Computed values

| Crystal | Symmetry | System | lab value | Functional | ΔHf [eV per atom] |
|---|---|---|---|---|---|
| La3RuSbSiO2Br | P4/nmm | - | - | r2SCAN meta-GGA | -2.3 |
| YHfF7 (yttrium hafnium fluoride) | P2_1 | - | - | r2SCAN meta-GGA | -4.2 |
| Ba2SrFe2TiO8 | P4/mmm | - | - | r2SCAN+U | -2.7 |
| NaCaP (sodium calcium phosphide) | F-43m | - | - | r2SCAN meta-GGA | -1.0 |
| La-Ru-Pt-In compound La3RuPt2In3 | Pnma | - | - | r2SCAN meta-GGA | -0.9 |
| Ba2Sc8In2Si2O3 | I4/mmm | - | - | r2SCAN meta-GGA | -1.5 |
| Hf32CuC28S8 | P3m1 | - | - | r2SCAN meta-GGA | -1.2 |
| NaAlSe2 (sodium aluminum selenide) | I-42d | - | - | r2SCAN meta-GGA | -1.2 |
| Ba-Ni-Al compound BaNi2Al9 | P6/mmm | - | - | r2SCAN meta-GGA | -0.4 |
| BaSc2Cu9 | R-3m | - | - | r2SCAN meta-GGA | -0.1 |
| Ir-Cu-Ga compound Ir5Cu3Ga12 | P3m1 | no spin | - | r2SCAN meta-GGA | -0.4 |
| Mg6SbPN2 | P4/mmm | - | - | r2SCAN meta-GGA | -0.8 |
| Co2Si (cobalt silicide) | I4/mcm | - | Co2Si (Pnma): formation enthalpy = -115 kJ/mol (298 K) | r2SCAN meta-GGA | -0.2 |
| Rh3GaTe | P4/nmm | - | - | r2SCAN meta-GGA | -0.4 |
| ZnHfN2 (zinc hafnium nitride) | Pm | - | - | r2SCAN meta-GGA | -1.1 |
| Cu-Pb-Sn compound CuPb2Sn | I4/mcm | - | - | r2SCAN meta-GGA | 0.1 |